DFT results

Compound	Symmetry	Case	Theory	Remark	Result
dried amorphous SiO2, with strained, exposed Si and 1.4 free OH per nm²	-	C atom (in C7H6O; bonded to 3 C) of reacted benzaldehyde (inserted into a surface Si-O bond), coverage 0.69 per nm²	HSE06 ΔSCF on r²SCAN+rVV10 geometries	its lab check passed, but had no case like this; one small patch, and a learned potential made the glass; the surface is metastable, as it has a lower form; other products may be lower	C 1s core-level binding energy (CLBE, from the surface's pre-adsorption vacuum level, aligned to one measured peak) 289.99 eV
O vacancy in a stack of amorphous SiO2 sandwiched between W(110) electrodes, with an excess of 1.8 O per nm²	-	1.7 Å from the electrode's outer plane at interface 1, at a site bonded to 1 Si + 2 W, 8.8×10¹³ per cm²	LAK	one site in one model; unstable Bader basins	Bader charge transfer from defect to electrode, in electrons gained by the electrode 0.35
adsorbed cyclo[CH2CH2CH2CH2CH2CH2] on the Si-terminated Mo3Si(110) surface	-	-	rev-vdW-DF2	this method missed its lab check on binding energies	Gibbs adsorption energy within the harmonic approximation at 200 °C and 10 Pa 0.60 eV; Gibbs adsorption energy within the harmonic approximation at 300 °C and 10 Pa 0.82 eV; Gibbs adsorption energy within the harmonic approximation at 400 °C and 10 Pa 1.05 eV
clean (110)-oriented RuAl surface	-	C atom (in C10H8Co; bonded to H, 2 C and Co; one of 8 alike) of reacted CoCp2 (split into C10H8Co (on Ru) and 2 × H (on Ru)), coverage 1.00 per nm²	PBEsol ΔSCF on r²SCAN+rVV10 geometries	not checked against measurements; other products may be lower	carbon 1s core-electron binding energy shift (ΔCEBE) from C bonded to 4 H in gaseous CH4, after addition of the work function of the surface without adsorbate -1.42 eV
the aqueous cleavage of the Si-H bond of Si(SiH3)2F-H (a cluster model of silicon) by water	-	3 further explicit waters, in pure water, associative path	LC-ωPBE-D3(BJ)/SMD//B3LYP-D4	this method missed its lab check; the change with temperature is unreliable	log10 of the per-bond transition state theory rate in s⁻¹ at 80 °C in pure H2O 0.7; log10 of the per-bond transition state theory rate in s⁻¹ at 160 °C in pure H2O 1.5
hydroxylated α-Al2O3(0001), with 15.3 bridging OH per nm²	-	C atom (in C4H13N2Si; bonded to 3 H and N; one of 4 alike) of the adsorbed product of the step O-H* + SiH(NMe2)3 → O-SiH(NMe2)2* + HNMe2, coverage 0.73 per nm²	r²SCAN on r²SCAN+rVV10 geometries	the product may have lower forms	ground-state Bader charge of C 0.34 e; final-state Bader charge of C, including the core-hole charge -0.76 e; Bader electron gain ΔN of the adsorbate in response to core ionization (overestimates the transferred charge) 0.10; full span of initial-state C 1s XPS shifts within the set of like atoms (highest − lowest) 0.14 eV
LuPdIn	P-62m, #189	r2SCAN structure	r²SCAN+SOC + Boltzmann transport with a constant relaxation time	the same calculation in r2SCAN missed its lab check on Hall coefficients for a constant mean free path; the mean Hall coefficient's sign depends on the scattering that is assumed; so anisotropic that a polycrystal's value can lie far from the mean	weak-field ordinary Hall coefficient at 295 K with the magnetic field along the a axis 1.50 ×10⁻¹⁰ m³/C; ordinary Hall coefficient R0 in the low-field limit (T = 295 K, H ∥ c, negative for electrons) 6.89 ×10⁻¹⁰ m³/C; orientationally averaged weak-field ordinary Hall coefficient at 295 K 3.30 ×10⁻¹⁰ m³/C
gas-phase reaction BiH2(NEtMe) → BiH3 + MeN=CHMe	-	-	ωB97M(2)//PBE0-D3(BJ)	not checked against measurements	single-step enthalpy barrier at 298 K 250.1 kJ/mol
organosilicate glass (SiCOH) with one methyl group to each Si (modelled as Si22C22O33H66)	-	one CO molecule, at one cell's bottleneck, centred 1.36 Å from the nearest atom of the undisturbed glass, closest contact C to H 2.55 Å, at the transition state	r²SCAN+rVV10	the glass is a bond-switching model; a lower path may be missing; the top is approximate, as no saddle converged	net charge of the molecule from Bader analysis -0.02 e; molecular bond length 1.136 angstrom; max. atomic displ. (host atoms) 1.77 angstrom; strain energy stored in the glass 0.25 eV
clean W(110)	-	ordered monolayer of the alkyne C8H6 (R-C≡CH → RCC* + ½ H2, R = phenyl)	r²SCAN+rVV10 on rev-vdW-DF2 geometries	not checked against measurements; a small difference, which magnifies errors	reaction energy ΔEr per molecule inserted into the monolayer (from 3.54 to 4.04 molecules/nm², negative if downhill) -3.9 eV; reaction energy ΔEr per molecule inserted into the monolayer (from 4.04 to 4.72 molecules/nm², negative if downhill) -3.7 eV
Be–Cr pair (neutral atoms, isolated)	-	lowest electronic state found, head-on collision, by centre-of-mass energy	scalar-relativistic PBE0	not checked against measurements	closest-approach distance at 1000 eV 0.2865 angstrom; closest-approach distance at 3000 eV 0.1685 angstrom
water-induced Y–O bond scission in aqueous YCl2(H2O)-OY(OH)2(H2O) (a molecular model of Y2O3)	-	3 further explicit waters, in pure water, hydrolysis	LC-ωPBE-D3(BJ)/SMD//B3LYP-D4	this method missed its lab check; includes the metal's uptake of water; the metal may hold too few waters; forms with a further bridge, which can be much lower, were left out	G(reactant complex) − G(separated reactants) at 25 °C -83.8 kJ/mol; relative Gibbs free energy of the Y–O cleavage TS at 25 °C (separated reactants = 0) -48.1 kJ/mol; ΔGPC relative to isolated reactants (T = 25 °C) -69.4 kJ/mol
elementary step Ir(CH2CHCH2)3* + O* → Ir(CH2CHCH2)2(CH2CHCH)* + OH* on Ir(111)	-	-	harmonic transition-state theory on RPBE//rev-vdW-DF2	-	log10 of the forward rate coefficient in s⁻¹ per surface site at 200 °C, for unit coverages of the reactants 3.2; log10 of the forward rate coefficient in s⁻¹ per surface site at 300 °C, for unit coverages of the reactants 5.0; log10 of the forward rate coefficient in s⁻¹ per surface site at 400 °C, for unit coverages of the reactants 6.2; log10 of the reverse rate coefficient in s⁻¹ per surface site at 300 °C, for unit coverages of the reacting species -4.8
substrate-free ultrathin film of anatase-type TiO2 (parent space group I41/amd, (112) orientation, 4 cation layers)	-	bare	r²SCAN+rVV10	not checked against measurements	mean nearest-neighbor cation–anion distance in cation layer 1 from the surface (two-face average) 1.855 angstrom; mean nearest-neighbor cation–anion distance in cation layer 2 from the surface (two-face average) 1.937 angstrom
HfGeTe	P4/nmm	r2SCAN structure	PBEsol	-	average Fermi velocity 7.55 ×10⁵ m/s
Si vacancy near the interface of HfO2/SiO2 on Si0.75Ge0.25(001) strained to Si	-	1.7 Å into the Si0.75Ge0.25 from interface 1, the upper (001) face of Si0.75Ge0.25 against SiO2, at a site bonded to 1 Ge + 3 Si	HISS	one site in one model; a metastable level in HSE06; a nearby site is lower; a lower state of another sort isn't counted; includes a wider rearrangement of the stack; the same calculation in HSE06 missed its lab check	(0/-1) charge transition level above the VBM of Si0.75Ge0.25 0.56 eV
aqueous-phase scission of the tin–oxygen bond in Sn(OH)3-OSn(OH)3 (a molecular model for SnO2) by the F⁻ ion	-	2 further explicit waters, etchant at 1 mol/L, a path on which the metal first binds the new group	ωB97M-V/C-PCM//B3LYP-D4	this method missed its lab check; the change with temperature is unreliable; the metal has fewer neighbors than in many solids, so may react far more easily than its film; the metal may hold too few waters; ωB97M-V's barriers on metals are below measured ones; forms with a further bridge, which can be much lower, were left out	decadic logarithm of the Eyring–Polanyi rate per bond in s⁻¹ at 80 °C with etchant at 1 mol dm⁻³ 5.5
amorphous Si3N4 with 4.3 NH2 and 4.3 NH per nm²	-	reaction N-H* + Hf(NMe2)4 → N-Hf(NMe2)3* + HNMe2 (first ligand exchange), 1.16 nm² cell	rev-vdW-DF2//r²SCAN+rVV10	r2SCAN+rVV10 missed its lab check on barriers; its edge-sharing tetrahedra may be unusually reactive; one patch of a glass that a learned potential made	ΔETS with reactants at infinite separation as reference -0.60 eV; reverse activation energy from the adsorbed products 0.55 eV; maximum uphill energy along the full pathway through desorption, from any state to any later one 0.54 eV
Rh2B	Pnma, #62	r2SCAN structure, axes b < a < c	r²SCAN + Boltzmann transport with a constant mean free path	this method missed its lab check; the bands' parts of the mean Hall coefficient nearly cancel, so unequal scattering could change even its sign	apparent carrier conc. n_Hall at 295 K (from magnitude of avg. RH) 16.5 ×10²² cm⁻³; Hall-effect mobility at 295 K per nm of carrier mean free path 0.304 cm²/Vs
a-InGaZnO4	-	O atom (of a hydroxyl; neighbours Ga at 1.87 Å (which has 4 O), In at 2.21 Å (6 O); H at 0.991 Å; 0.99 Å from the defect) at interstitial H (charge +1; as a hydroxyl; nearest metals Ga at 2.4 Å, Ga at 2.5 Å, In at 2.5 Å, In at 2.6 Å and Zn at 3.3 Å)	HSE06 on r²SCAN geometries	such values missed their lab check; a learned potential made the glass	¹⁷O quadrupole coupling constant (C_Q) 6.91 MHz; EFG asymmetry parameter η 0.61
a-GaZnO (Ga:Zn = 1:2)	-	O vacancy (charge +1; the missing O was bonded to 1 Ga and 3 Zn; nearest metals Ga at 1.6 Å, Zn at 2.3 Å, Zn at 2.4 Å, Zn at 2.5 Å and Ga at 3.5 Å)	LAK on r²SCAN geometries	not checked against measurements; a learned potential made the glass; this form is never the stable one in HSE06	root-mean-square width of the entire electron spin resonance spectrum arising from indium, gallium and hydrogen hyperfine interactions 75.7 mT; rms width of the whole ESR spectrum from In, Ga and H hyperfine coupling with the dominant nucleus omitted 1.2 mT; spin-density participation ratio normalised to a cell of about 160 atoms 0.043
unsupported 10-cation-layer Hf0.5Zr0.5O2 (111) slab cleaved from the monoclinic P21/c phase	-	Hf and Zr in alternate planes, bare	one-shot HSE06 on r²SCAN+rVV10 orbitals and geometries	this method missed its lab check; the k-mesh can miss a band edge	bulk-referenced ionization potential on the side with the higher vacuum level 8.07 eV; bulk-referenced IP of the surface with the lower vacuum energy 8.02 eV
clean Cu(111)	-	reaction Ru(EtCp)2 → C14H17Ru* + H* (by C-H scission; Ru(EtCp)2 = bis(ethylcyclopentadienyl)ruthenium) at a full inhibitor layer of CF3COOH (bound by CF3COOH → C2O2F3* + ½ H2; 6.1 per nm²), less one molecule per cell,, 1.48 nm² cell, gas at 10 Pa	transition-state theory on optB88-vdW//r²SCAN+rVV10	not checked against measurements; the adsorbed precursor is ionized, so this holds only at about one per cell; with estimated vibrations	Arrhenius activation energy of the surface reaction starting from the adsorbed state at 250 °C 1.48 eV; log10 of the rate constant from the adsorbed state in s⁻¹ at 250 °C -0.4
TiO2 (rutile phase, 8-f.u. supercell, 1 Ti replaced with Ge)	-	(101) film clamped to the lattice of SnO2, space group P1	r²SCAN+rVV10	not checked against measurements	fraction of O character at the top of the valence band 0.96; Ti character of the CBM 0.89; O character of the CBM 0.08